Computed values

WMo in Cmmm, (100) surface, 7.9 Å film; DFT (PBE); work function: 4.04 eV
rhombohedral CoPd in #166, (11-20) facet, thickness t = 9.2 Å; DFT (PBE); work function: 4.16 eV